Calculated properties

[r2SCAN] Cu3SbF12 (space group Im-3m) (remark: metallic, and in good metals electrons carry most of the heat): bulk over shear modulus = 2.66, longitudinal sound speed = 5.99 km/s, transverse sound speed = 3.00 km/s, mean sound speed = 3.36 km/s, Debye temperature = 410 K, minimum lattice thermal conductivity = 1.1 W/(m K)
[r²SCAN+U] monoclinic Ti4AcCa3O12 (space group Pm): states at Fermi level with spin-orbit coupling = 0.15 per eV per atom
[r2SCAN] monoclinic Ni4TiZrHfAs4 (space group Pm): volume = 15.5 Å³/atom
[r2SCAN] cubic IrRuMgSb (space group F-43m): permittivity at 633 nm (ε1) = 6.6, permittivity at 633 nm (ε2) = 18